Simulation summary

double perovskite NbNdBa2O6
functional: PBEsol0
magnetic moment: 0.30 Bohr magnetons per atom

HfZr2Nb2N5 in R3m, on the lattice of HfTi2Nb2N5
functional: LAK
DOS within ~0.2 eV of EF: 0.311 states/eV per atom

La2ScAlO6 in P4/mmm, at 2.5 GPa
functional: PBEsol
average volume per atom: 11.7 Å³ per atom

t-HfO2, +1.5% biaxial strain in the (001) plane
functional: LDA
remark: without LO-TO splitting
ω_max(Γ): 674 cm^-1
measured: unstrained HfO2 (monoclinic, P21/c): highest zone-centre phonon = 774 cm⁻¹ (highest Raman-active mode, Raman spectroscopy)